MACE-MPA-0 (machine-learned potential) gives AgMgHBr2 (Pmmm, orthorhombic) a formation enthalpy of -0.59 eV per atom.